Calculated properties

Calculations on NASICON-type magnesium titanium phosphate (temperature: 600 K) with r2SCAN yield a frequency at 50% cumulative lattice thermal conductivity of 68 1/cm and a frequency at 90% cumulative lattice thermal conductivity of 322 1/cm.
Calculations on MgZnZrO4 [Imma] (temperature: 300 K) with r2SCAN yield an a-axis lattice thermal conductivity of 9.8 W/m·K, a κL along b of 12 W/m·K and a phonon thermal conductivity parallel to c of 8.6 W/m·K.
With r2SCAN, we obtain for EuGe3 [P63/mmc] an average vibrational frequency of the europium atoms of 78 1/cm and an average vibrational frequency of the germanium atoms of 126 1/cm.
Calculations on SrNi2(PO4)2 [P-1] with r2SCAN+U yield a ΔEf of -2.42 eV/atom.
Calculations on Cs2Li3I5 [C2/m] with r2SCAN+rVV10 yield an rms vibrational amplitude of cesium along a single axis at T = 0 K of 0.053 Å, an rms vibrational amplitude of lithium along a single axis at T = 0 K of 0.114 Å and an rms vibrational amplitude of iodine along a single axis at T = 0 K of 0.054 Å.
With r2SCAN+rVV10, we obtain for Sr3SnN [Pm-3m] an upper limit of the phonon spectrum of 351 1/cm, a first moment of the normalized phonon density of states of 138 1/cm, a Debye temperature θD from the average phonon frequency of 264 K, a widest gap in the phonon density of states of 38 1/cm, a zero-point energy of 25.6 meV/atom and a specific isochoric heat capacity cv at T = 298 K of 0.300 J/g·K.
With r2SCAN, we obtain for CuV(PO4)2 [P21/m] (temperature: 600 K) an a-axis lattice thermal conductivity of 2.7 W/m·K, a κL along b of 3.8 W/m·K and a phonon thermal conductivity parallel to c of 3.4 W/m·K.
With r2SCAN, we obtain for TaO2 (tantalum dioxide) [Pbca] a first moment of the normalized phonon density of states of 362 1/cm, a Debye temperature θD from the average phonon frequency of 694 K, a widest gap in the phonon density of states of 18 1/cm, a zero-point energy of 67.2 meV/atom and a specific isochoric heat capacity cv at T = 298 K of 0.267 J/g·K.
With r2SCAN+rVV10, we obtain for BaAu2SnSeS3 [P1] (temperature: 300 K) a wavenumber below which modes carry 50% of the heat in a polycrystal with 100 nm grains of 30 1/cm and a wavenumber below which modes carry 90% of the heat in a polycrystal with 100 nm grains of 75 1/cm.
With r2SCAN+U, we obtain for MnCrAsO6 [P42nm] an rms vibrational amplitude of manganese along a single axis at T = 0 K of 0.033 Å, an rms vibrational amplitude of chromium along a single axis at T = 0 K of 0.034 Å, an rms vibrational amplitude of arsenic along a single axis at T = 0 K of 0.031 Å and an rms vibrational amplitude of oxygen along a single axis at T = 0 K of 0.050 Å.
Calculations on K4IrO4 [C2/m] with r2SCAN yield an upper limit of the phonon spectrum of 718 1/cm, a first moment of the normalized phonon density of states of 240 1/cm, a Debye temperature θD from the average phonon frequency of 461 K, a widest gap in the phonon density of states of 159 1/cm, a zero-point energy of 44.7 meV/atom and a specific isochoric heat capacity cv at T = 298 K of 0.471 J/g·K.
With HSE06+SOC, we obtain for GeP3 (germanium triphosphide) [R-3m] an intrinsic S at 300 K of 2 μV K⁻¹, an intrinsic S at 600 K of 5 μV K⁻¹ and an intrinsic S at 900 K of 8 μV K⁻¹.